First-principles data

CeH2Cl in P-3m1 | r²SCAN+rVV10 | m_n* parallel to the (001) plane 7.0 m0
C11H15NO in P-1 | r²SCAN+rVV10 | average C Bader charge 0.15 e | average H Bader charge 0.07 e | average O Bader charge -1.28 e | average N Bader charge -1.32 e
Ni2FeAsO6 in R3 | r²SCAN+U | rigidity modulus 98.6 GPa | E-modulus 255 GPa | negative ratio of transverse to axial strain 0.29 | ρ 5.88 g/cm^3 | K 206 GPa | universal anisotropy 0.07
YZrIr in Pnma | DFT (r2SCAN) | DOS at the Fermi level 0.85 per eV per atom
Bi2PuO4Te in P4/mmm | DFT (r2SCAN) | DOS at E_F with SOC 0.27 per eV per atom
C11H11NO4 in P-1 | r²SCAN+rVV10 | calculated minimum direct band gap 2.30 eV
(O2)BiF6 in P-1 | r²SCAN+rVV10 | total magnetic moment per atom 0.0 Bohr magnetons per atom
MoCoP2 in P63/mmc | DFT (r2SCAN) | rigidity modulus 129 GPa | E-modulus 324 GPa | negative ratio of transverse to axial strain 0.25 | ρ 6.90 g/cm^3 | K 219 GPa | universal anisotropy 0.18